ordered Sn0.25Ge0.75 (space group P3m1), Ge-site Ga (next to 4 Ge), 1 in 27; PET-OMAD-S (machine-learned potential); substitutional energy: -0.12 eV
T2-MgAl2C2 (space group P-3m1), Sn substituting for Al, 1 in 12; r2SCAN (remark: doubtful: it includes the strain energy of another functional's geometry); substitutional energy: 4.68 eV